Computed values

BEEF-vdW predicts that a (0 1 0)-oriented Ga2Zn2Au7 surface [Imm2, orthorhombic] (d_slab = 18.5 Å) has a DOS near EF (about ±0.2 eV) of 0.297 states/eV per atom.
HSE06 predicts that LaYRuCu [F-43m] has a DOS near EF (about ±0.2 eV) of 0.538 states/eV per atom and an average Fermi velocity of 5.628 10⁵ m/s.
r2SCAN predicts that a (1 1 0)-oriented ordered Hf0.2Ti0.8C surface [C2/m, monoclinic] (d_slab = 8.8 Å) has a DOS near EF (about ±0.2 eV) of 0.188 states/eV per atom.
HSE12 gives Mg4In3Ga [P4/mmm] a DOS near EF (about ±0.2 eV) of 0.305 states/eV per atom.
r2SCAN gives a (11-20)-oriented Ga2CuPt4La surface [R-3m, rhombohedral] (d_slab = 6.4 Å) a DOS near EF (about ±0.2 eV) of 0.503 states/eV per atom.
r2SCAN gives RuGdSi [P4/nmm, tetragonal] a DOS near EF (about ±0.2 eV) of 0.541 states/eV per atom, a spin polarization around the Fermi energy of -14.04 % and a max. atomic spin moment ms of 6.955 μB.
vdW-DF-cx predicts that the (001) surface of MoSi2O6 [C2/c] (4.9 Å film) has a DOS near EF (about ±0.2 eV) of 0.900 states/eV per atom.
HSE06 predicts that a (1 0 1)-oriented CuAg9 surface [P4/m, tetragonal] (d_slab = 13.5 Å) (remark: doubtful: the k-mesh, or the interpolation on it, may be too coarse) has a DOS near EF (about ±0.2 eV) of 0.253 states/eV per atom.